Q: What does SOGGA give for TlSe-type InGaTe2 ((100) in-plane biaxial strain of -2%)?
A: The atomic volume is 26.9 Å3/atom.

Task: estimate the HSE result for RbCrTeO6 (space group P312) (at 10 GPa).
Answer: net magnetization 0.11 μB/atom